r²SCANh run on ScAl2Ga3As6 in P31m, #157 (remark: doubtful: it includes the strain energy of another functional's geometry) finished: mixing enthalpy with respect to P3m1 AlGaAs2 and P3m1 ScGaAs2 = 5.424 meV per atom